DFT results

## AlMnNi6 [P4/mmm]
DFT (PBEsol) results
ρ: 8.34 g/cm^3
D(EF): 0.95 per eV per atom

## Rb2HgTeO4 [P4/mmm]
r2SCAN+rVV10 results
ρ: 6.09 g/cm^3
ΔE vs. competing phases: 76 meV/atom
cohesive energy (E_coh): 3.34 eV atom⁻¹

## CaF5Mn [C2/c]
r2SCAN+rVV10 results
ρ: 3.16 g/cm^3
ΔE vs. competing phases: 11 meV/atom
cohesive energy (E_coh): 4.91 eV atom⁻¹

## GeLi4SiZn2 [P-6m2]
DFT (r2SCAN) results
ρ: 3.39 g/cm^3
ΔE vs. competing phases: 0 meV/atom
cohesive energy (E_coh): 2.58 eV atom⁻¹
D(EF): 0.08 per eV per atom

## HoWN3 [Pnma]
DFT (PBE) results
ρ: 10.92 g/cm^3
ΔE vs. competing phases: 53 meV/atom
D(EF): 0.01 per eV per atom

## barium cobaltite (BaCoO3) [Cmc21]
r2SCAN+U results
ρ: 4.77 g/cm^3
lab value: BaCoO3 (BaNiO3 type, P63/mmc): density 6.1 g/cm³

## CsMnSe2 [I-4m2]
r2SCAN+rVV10 results
ρ: 4.84 g/cm^3
ΔE vs. competing phases: 149 meV/atom
cohesive energy (E_coh): 3.40 eV atom⁻¹
D(EF): 0.46 per eV per atom

## O5Tl4W [Cc]
DFT (r2SCAN) results
ρ: 7.50 g/cm^3
ΔE vs. competing phases: 22 meV/atom
cohesive energy (E_coh): 4.46 eV atom⁻¹

## Li2Pt [P6/mmm]
hybrid DFT (HSE06) results
ρ: 8.63 g/cm^3
ΔE vs. competing phases: -61 meV/atom

## half-Heusler HoPtSb
DFT (r2SCAN) results
ρ: 11.39 g/cm^3
ΔE vs. competing phases: -199 meV/atom

## BiBr3O3Y2 [C2/m]
DFT (r2SCAN) results
ρ: 5.57 g/cm^3
ΔE vs. competing phases: 61 meV/atom
cohesive energy (E_coh): 5.07 eV atom⁻¹

## Ru2SnU2 [P4/mbm]
DFT (PBEsol) results
ρ: 13.81 g/cm^3
D(EF): 1.09 per eV per atom

## BiO5Re [P21]
r2SCAN+rVV10 results
ρ: 7.11 g/cm^3
ΔE vs. competing phases: 6 meV/atom
cohesive energy (E_coh): 5.14 eV atom⁻¹

## LiFe2O2(PO4) [C222]
r2SCAN+U results
ρ: 4.16 g/cm^3
ΔE vs. competing phases: 57 meV/atom

## Hg3PtSr6 [Immm]
DFT (r2SCAN) results
ρ: 6.38 g/cm^3
ΔE vs. competing phases: 27 meV/atom
cohesive energy (E_coh): 2.33 eV atom⁻¹
D(EF): 0.65 per eV per atom

## BeNU2 [Cmcm]
DFT (r2SCAN) results
ρ: 12.73 g/cm^3
ΔE vs. competing phases: 291 meV/atom
cohesive energy (E_coh): 5.38 eV atom⁻¹
D(EF): 0.94 per eV per atom